First-principles data

r2SCAN gives YFeN<sub>2</sub> in I-42d, no. 122 a volume of 14.1 Å³/atom.
r2SCAN predicts that Sr<sub>3</sub>Mn<sub>4</sub>Si<sub>2</sub>As<sub>2</sub> in I4/mmm, no. 139 has a volume of 22.7 Å³/atom.
PBE predicts that Mg<sub>2</sub>(OH)<sub>3</sub>Br in R-3m, no. 166 has a volume of 12.0 Å³/atom.
r2SCAN predicts that Li<sub>4</sub>PdO<sub>4</sub> in C2/m, no. 12 has a volume of 9.8 Å³/atom.